Calculated properties

Q: What does r2SCAN with a full core hole give for an O atom (neighbours Ga at 1.82 Å (which has 4 O), Zn at 1.86 Å (3 O), Zn at 1.88 Å (3 O); 3.32 Å from the defect) at an O vacancy (charge 0; the missing O was bonded to 1 In, 1 Ga and 1 Zn; nearest metals In at 1.7 Å, Ga at 1.7 Å, Zn at 2.4 Å, Ga at 3.0 Å and Zn at 3.7 Å) in amorphous InGaZnO4 with a low mass density of 4.75 g cm⁻³ (broadened by 1 eV, energy scale aligned to the experimental peak of ZnO) (remark: such values missed their lab check; a learned potential made the glass)?
A: The leading-edge position of the O K-edge XAS at σ_abs = 0.25 Mb is 532.58 eV, the E_centroid (O K-edge XAS, 528–548 eV) is 538.78 eV, the O K-edge XANES peak energy (peak 1 of 3) is 534.2 eV, the energy of the 2nd of 3 peaks in the O K-edge XANES is 537.0 eV and the position of the 3rd of 3 oxygen K-edge X-ray absorption peaks is 543.2 eV.

Q: What does r²SCAN give for a Zn atom (bonded to 4 O; 2.63 Å from the defect) at interstitial H (charge -1; as a hydroxyl; nearest metals Zn at 2.6 Å, In at 2.7 Å, Ga at 2.8 Å, Zn at 2.8 Å and In at 2.8 Å) in amorphous In-Ga-Zn oxide (In:Ga:Zn = 5:1:6) (remark: such values missed their lab check; a learned potential made the glass; it may ionize in a larger cell; metals trap two of the electrons, and in HSE06 such forms are almost never as stable as charge +1)?
A: The C_Q(⁶⁷Zn) is 16.8 MHz and the ηQ is 0.77.

Task: estimate the rev-vdW-DF2 result for inward H diffusion at stepped Rh(211) (most weakly bound atom of a 9.9 atoms/nm² H adlayer (7 per cell), the rest remaining adsorbed, from its most stable subsurface site within 2.15 Å of the surface to its most stable site at a depth of 2.15–4.3 Å) (remark: not checked against measurements).
Answer: overall barrier height excluding zero-point energy 0.48 eV, change in the energy barrier on including zero-point energy 0.06 eV and prefactor of the rate constant at 300 °C 7.1e+12 s⁻¹

Q: What does r2SCAN+rVV10 give for the reaction PH3(g) → PH2* + H* (dissociative adsorption) at the two atoms of one dimer (bare Si and bare Si) on otherwise H-covered 3C-SiC(001)-2×1 (1.52 nm² cell)?
A: The d(P-Si) of the new bond, product is 2.28 angstrom and the d(H-Si) of the new bond, product is 1.49 angstrom.

Task: estimate the HSE result for a vacant O site adjacent to a Mg atom occupying a Hf lattice site (Va_O–Mg_Hf) in ordered Hf0.5Zr0.5O2 (Pc) (O site, 2 Hf + 1 Zr neighbours at a mean 2.11 Å, net moment 1 μB at charge +1 and 0 μB at charge 0) (remark: one charge is never the lowest (negative U); the host itself traps this carrier about as well).
Answer: donor level (+/0) above Ev 0.73 eV and donor level (+/0) below Ec 4.89 eV

Q: What does rev-vdW-DF2//r2SCAN+rVV10 give for the reaction O-H* + O-Pd(acac)* → (O)2Pd* + Hacac (later ligand exchange; following O-H* + Pd(acac)2 → O-Pd(acac)* + Hacac; the grafted Pd is bonded to one O and one OH of the surface) on OH-terminated amorphous SiO2 (4.1 OH nm⁻²) (cell area 1.45 nm²) (remark: not checked against measurements; one patch of a glass that a learned potential made; the initial surface has a lower form)?
A: The ΔEr (to separated products, best site found) is 2.69 eV.

Q: What does r2SCAN+rVV10 give for a lone Bi adatom on stepped Pd(111) at the B step (triangular microfacet) (remark: this method missed its lab check on barriers; the program warned about an electronic state; the slab's magnetism may be an artefact)?
A: The downhill hopping barrier across the step, from the upper edge is 0.891 eV and the excess energy of the hop-down transition state over the terrace-hop transition state is 0.841 eV.

Task: estimate the PBEsol on r2SCAN geometries result for a primary W recoil in WS2 (tungsten sulfide) (2H, bonded to 6 S, 150-atom periodic cell, 0 K, lattice optimised with r2SCAN+rVV10, PKA direction about 3° off the backward extension of a bond, 42° from the closest bond, 47° off the c axis, path 1.3 Å from the S atom lying 3.8 Å ahead, ER = 20.6 eV (single run)) (remark: not checked against measurements).
Answer: stored defect energy after relaxation 9.25 eV